First-principles data

Q: What does ωB97M-V//ωB97X-D3(BJ) give for the gas-phase dissociation NbMe4⁻ → NbMe3⁻ + CH3 (remark: not checked against measurements)?
A: The reaction energy for dissociation at 0 K is 2.95 eV.

Q: What does ωB97M-V//ωB97X-D3(BJ) give for the MoBr₂(CO)₂⁺ + CO dissociation channel of isolated MoBr₂(CO)₃⁺ (remark: not checked against measurements; far from the other functionals)?
A: The reaction energy for dissociation at 0 K is 1.07 eV.

Q: What does ωB97M-V//ωB97X-D3(BJ) give for the gas-phase dissociation TaEt⁻ → Ta⁻ + C2H5 (remark: not checked against measurements; an atom's spin-orbit lowering may be too small)?
A: The reaction energy for dissociation at 0 K is 2.95 eV.

Q: What does ωB97M-V//ωB97X-D3(BJ) give for the reaction IrBr⁻(g) → Ir(g) + Br⁻(g) (remark: not checked against measurements; includes a large, rough spin-orbit shift; a ground state's spin is unsure)?
A: The reaction energy for dissociation at 0 K is 1.65 eV.

Task: estimate the ωB97M-V//ωB97X-D3(BJ) result for the reaction TiCl⁻(g) → Ti(g) + Cl⁻(g) (remark: not checked against measurements; a ground state's spin is unsure).
Answer: reaction energy for dissociation at 0 K 1.91 eV

Task: estimate the ωB97M-V//ωB97X-D3(BJ) result for CFI⁻(g) → CF⁻(g) + I(g) (remark: not checked against measurements).
Answer: reaction energy for dissociation at 0 K 2.98 eV

Q: What does ωB97M-V//ωB97X-D3(BJ) give for the gas-phase dissociation Zr(OEt)2⁺ → Zr(OEt)⁺ + OEt (remark: not checked against measurements; a structure keeps a stray imaginary mode)?
A: The reaction energy for dissociation at 0 K is 5.10 eV.

Task: estimate the ωB97M-V//ωB97X-D3(BJ) result for the gas-phase dissociation Si(GeH3)(OMe)3⁺ → Si(GeH3)(OMe)2⁺ + OCH3 (remark: not checked against measurements).
Answer: reaction energy for dissociation at 0 K 2.40 eV

Task: estimate the ωB97M-V//ωB97X-D3(BJ) result for the gas-phase dissociation SnH3(NHMe)⁺ → SnH3 + NHMe⁺ (rearranged) (remark: not checked against measurements).
Answer: reaction energy for dissociation at 0 K 0.77 eV

Q: What does ωB97M-V//ωB97X-D3(BJ) give for the gas-phase dissociation NbCl5(PH3)⁻ → NbCl5⁻ + PH3 (remark: not checked against measurements; far from the other functionals)?
A: The reaction energy for dissociation at 0 K is 0.36 eV.

Q: What does ωB97M-V//ωB97X-D3(BJ) give for the gas-phase unimolecular decomposition of the NClBr₂ cation to NClBr + Br⁺ (remark: not checked against measurements)?
A: The reaction energy for dissociation at 0 K is 3.60 eV.

Task: estimate the ωB97M-V//ωB97X-D3(BJ) result for gas-phase cleavage of the parent ion SiFClBrI⁺ into the fragment ion SiFClBr⁺ and atomic I (remark: not checked against measurements).
Answer: reaction energy for dissociation at 0 K 1.13 eV

Q: What does ωB97M-V//ωB97X-D3(BJ) give for the gas-phase dissociation As(CF3)3⁺ → As(CF3)2⁺ (rearranged) + CF3 (remark: not checked against measurements)?
A: The reaction energy for dissociation at 0 K is 1.13 eV.

Task: estimate the ωB97M-V//ωB97X-D3(BJ) result for the gas-phase dissociation Ta(NtBu)(NEt2)3⁺ → Ta(NtBu)(NEt2)2 + NEt2⁺ (rearranged) (remark: not checked against measurements).
Answer: reaction energy for dissociation at 0 K 2.18 eV

Task: estimate the ωB97M-V//ωB97X-D3(BJ) result for the gas-phase dissociation SnCl3(OtBu)⁻ → SnCl3 + OtBu⁻ (remark: not checked against measurements).
Answer: reaction energy for dissociation at 0 K 3.54 eV

Q: What does ωB97M-V//ωB97X-D3(BJ) give for the gas-phase dissociation ZnCl(NSi2H6)⁺ → Zn(NSi2H6) + Cl⁺ (remark: not checked against measurements)?
A: The reaction energy for dissociation at 0 K is 8.36 eV.

Q: What does ωB97M-V//ωB97X-D3(BJ) give for the gas-phase dissociation SnH2(NH3)⁻ (in loosely held pieces) → SnH(NH3)⁻ (as loosely held pieces) + H (remark: not checked against measurements)?
A: The reaction energy for dissociation at 0 K is 2.66 eV.

Task: estimate the ωB97M-V//ωB97X-D3(BJ) result for the gas-phase dissociation RhCp(CO)(py)⁻ → Rh(CO)(py)⁻ (rearranged) + Cp (py: pyridine) (remark: not checked against measurements; far from the other functionals).
Answer: reaction energy for dissociation at 0 K 2.37 eV

Q: What does ωB97M-V//ωB97X-D3(BJ) give for the gas-phase dissociation Hf(SH)2⁻ → Hf(SH)⁻ (rearranged) + SH (remark: not checked against measurements)?
A: The reaction energy for dissociation at 0 K is 2.55 eV.

Q: What does ωB97M-V//ωB97X-D3(BJ) give for the gas-phase dissociation InMe3(CO)⁺ → InMe3⁺ + CO (remark: not checked against measurements)?
A: The reaction energy for dissociation at 0 K is 0.33 eV.

Task: estimate the ωB97M-V//ωB97X-D3(BJ) result for the gas-phase dissociation HfF4(thf)⁺ (in loosely held pieces) → HfF3(thf) + F⁺ (thf: tetrahydrofuran) (remark: not checked against measurements).
Answer: reaction energy for dissociation at 0 K 14.44 eV

Q: What does ωB97M-V//ωB97X-D3(BJ) give for the gas-phase dissociation La(OMe)⁻ → La⁻ + OCH3 (remark: not checked against measurements; an atom's spin-orbit lowering may be too small)?
A: The reaction energy for dissociation at 0 K is 5.02 eV.

Q: What does ωB97M-V//ωB97X-D3(BJ) give for the gas-phase dissociation AsH2(NHMe)⁺ → AsH(NHMe) + H⁺ (remark: not checked against measurements)?
A: The reaction energy for dissociation at 0 K is 8.10 eV.

Task: estimate the ωB97M-V//ωB97X-D3(BJ) result for the gas-phase dissociation AlCpH2⁻ (rearranged) → AlH2⁻ + Cp (remark: not checked against measurements; the ion is at best metastable).
Answer: reaction energy for dissociation at 0 K 2.39 eV